an interstitial O2 molecule in amorphous In-Ga oxide (In:Ga = 3:1), at a site beside a void where it rests at charge 0 as a triplet O2 molecule, with O bonded to In at 2.64 Å, and O bonded to In at 2.51 Å, In at 2.51 Å; HSE06 (remark: a learned potential made the glass; not checked against measurements, and a related check on crystals missed; one site in one model; includes a lasting rearrangement of the glass); effective correlation energy U_eff: 1.01 eV
bare MgO(100), O atom (bonded to H and C, and to Mg of the surface) of intact adsorbed HCOOH, coverage 0.71 per nm²; r²SCAN on r²SCAN+rVV10 geometries (remark: at best metastable, as a reacted form is lower); ground-state Bader charge of O: -1.19 e; final-state partial charge on O from Bader analysis, including the charge of the core hole: -0.80 e; adsorbate Bader electron gain in the core-hole state (overstates charge transfer): 0.22
B3 AlAs, tin at the arsenic position; r²SCAN with HSE06 band edges (remark: a charge may not be stable; this method missed its lab check); E(2+/+) - E_VBM: 0.03 eV; E_CBM - E(2+/+): 2.06 eV
the gas-phase dissociative electron attachment e⁻ + GeMe3(vinyl) → GeMe2(vinyl) + CH3⁻; r²SCAN-D4//ωB97X-D3(BJ) (remark: not checked against measurements); thermochemical threshold Eth(0 K): 3.21 eV
Ga-doped rutile TiO2 with 2 Ga replacing Ti and 1 O vacancy per 8 formula units, (101) epilayer commensurately strained on MoO2, most stable atomic arrangement identified, sp. gr. P1; LDA (remark: not checked against measurements; for one orientation of the dopants); strain energy with respect to the stress-free structure: 89.8 meV per formula unit; mean in-plane stress (positive for tension): 10.4 GPa; in-plane misfit strain from the basal lattice constant (tensile positive): 5.82 %; in-plane epitaxial strain applied through c (positive for tension): -6.38 %
Ag solute at the Σ7(321)[-111] STGB of fcc Cu, on a Cu site at a distance of 3.0 Å from the grain boundary plane, 1 solute atom per 0.96 nm² of boundary; r2SCAN (remark: this method missed its lab check); solute segregation energy, referenced to a substitutional site in bulk Cu (negative values favour segregation): -0.16 eV
C (Fd-3m), Al on C's site next to As on C's site, in its lowest form at each charge; r2SCAN (remark: the pair may not be bound); Ω_rel for q = +1 with EF at the valence-band maximum: 19.1 Å3; ΔV_rel (q = +1, EF = EC): 19.9 Å3; dE_f/dε_∥ ((001) biaxial strain, tension positive, charge state +1, EF = E_VBM): -958 meV/%; dE_f/dε for uniaxial stress ∥ [110] (ε > 0 in tension, q = +1, EF = E_VBM, min. over orientations): -589 meV/%; max ∂E_form/∂ε for [110] uniaxial stress, tension positive, maximum taken over orientations, charge state q = +1, εF = VBM: -356 meV/%
SiBr* + H* → HBr* + Si* step on the Si-terminated (112) facet of tetragonal WSi2; harmonic transition-state theory on rev-vdW-DF2 (remark: this method missed its lab check on barriers); log10 of the forward rate constant in s⁻¹ at 200 °C, per site at unit coverages: -0.6; log10 of the forward rate constant in s⁻¹ at 300 °C, per site at unit coverages: 1.8; log10 of the forward rate constant in s⁻¹ at 400 °C, per site at unit coverages: 3.6; log10(k_rev/s⁻¹) at 300 °C, per site at unit coverages: 11.6
the reaction CF2O* → CF2* + O* on Ir(211); optB88-vdW//rev-vdW-DF2 (remark: the same calculation in rev-vdW-DF2 missed its lab check); Ea from the adsorbed reactant: 0.78 eV; transition-state energy relative to the gas-phase reactant: -0.33 eV
monoclinic HfO2(-111) with hydroxyl coverages of 2.3 OH/nm² (terminal) and 2.3 OH/nm² (bridging), reaction O-H* + Ru(EtCp)2 → O-Ru(EtCp)* + EtCpH (first ligand exchange), slab model with a 1.31 nm² lateral cell; RPBE//r²SCAN+rVV10 (remark: not checked against measurements; the reference surface relaxed to a lower form); adsorption energy before reaction, E(adsorbed) − E(separated): 0.50 eV; reaction energy with both reactants and products at infinite separation: 2.05 eV; reaction energy for the lowest-energy site found, between separated reactants and separated products: 1.57 eV; E_rxn with the gaseous product still adsorbed, relative to the separated reactants: 2.64 eV; energy needed to release the adsorbed product into the gas phase: -0.59 eV
amorphous In-Ga-O with In:Ga = 2:1, O atom (bonded to 2 In and 2 Ga; 3.59 Å from the defect) at an O vacancy (charge +2; the missing O was bonded to 3 In and 1 Ga; nearest metals In at 2.1 Å, Ga at 2.1 Å, In at 2.4 Å, In at 2.7 Å and Ga at 3.1 Å); r2SCAN (remark: such values missed their lab check; a learned potential made the glass); C_Q(¹⁷O): -2.82 MHz; electric field gradient asymmetry parameter: 0.70
[VF6]³⁻(aq), octahedral coordination, spin triplet; B3LYP-D4/C-PCM with no outer waters; r(V–F): 1.974 Å